First-principles data

At the HSE06 on r2SCAN geometries level, an O atom (neighbours Ga at 1.84 Å (which has 3 O), Ga at 1.89 Å (4 O), In at 2.18 Å (6 O); 3.28 Å from the defect) at an O vacancy (charge +1; the missing O was bonded to 1 Ga and 2 Zn; nearest metals Ga at 1.8 Å, Zn at 2.0 Å, Zn at 2.8 Å, Zn at 3.0 Å and Zn at 3.3 Å) in amorphous 2:1:1 indium-gallium-zinc oxide (remark: a learned potential made the glass; this form is never the stable one in HSE06) shows a net s spin on the atom (in its PAW sphere) of 0.005 electrons and a net p spin on the atom (in its PAW sphere) of 0.054 electrons.

According to r²SCAN, Mo(Si) in Mo3Si in Pm-3n has a relaxation volume (216-site supercell) of 6.3 Å³, a distance from the defect atom to the nearest Mo atom of 2.77 Å and a Bader charge of the Mo defect atom of -0.03 e.

According to r²SCAN, P on O's site in monoclinic HfO2 in P21/c (charge -1, on the O site with 3 Hf at 2.04 to 2.14 Å, atom: O with 3 Hf at 2.07 to 2.16 Å and 1 O at 2.67 Å, 2.7 Å from the defect) has a Bader charge of O (ground state) of -1.30 e and a change in the Bader charge of O (from the perfect crystal) of -0.01 e.

According to LDA, perovskite-structured SrTiO3 ((110) film clamped to the lattice of BaSnO3, space group Cc, pseudocubic axes a ≤ b, single domain at 0 K and fixed strain) (remark: the same calculation in r2SCAN+rVV10 missed its lab check; the cell is polar, so this may be a frozen ferroelectric's response; omits the quantum motion that keeps real SrTiO3 non-polar) has a permittivity between fields of ±1 MV/cm (normal to the film) of 43.9, a polarization induced by 1 MV/cm (normal to the film) of 3.80 μC/cm² and an energy density stored at 1 MV/cm (normal to the film) of 1.90 J/cm³.